Calculated properties

| Crystal | Space group | Functional | Result |
|---|---|---|---|
| Ti4Ir2C3 | P-3m1, trigonal | DFT-r2SCAN | modulus of rigidity 148 GPa; Young's modulus (Y) 370 GPa |
| ZrTa2 | I4/mmm | DFT-r2SCAN | incompressibility 140 GPa |